Computed values

formula & symmetry & functional & magnitude of the O quadrupole coupling constant [MHz] & highest nuclear quadrupole resonance frequency of oxygen [MHz] \\
\hline
La2CuAs3O & Pnma & r²SCAN & 0.484 & 0.145 \\